Calculated properties

compound & space group & functional & remark & energy of mixing from TiTaCo6 and TiNbCo6 in the P4/mmm structure [meV/atom] \\
\hline
Ti$_2$TaNbCo$_{12}$ & I4/mmm, no. 139 & PW91 & doubtful: it includes the strain energy of another functional's geometry & 0.095 \\